Simulation summary

Mn3S16 (P-1, #2) by PBE -> enthalpy of formation -0.2 eV per atom
Cs3KPb4 (P-4n2, #118) by r2SCAN -> enthalpy of formation -0.3 eV per atom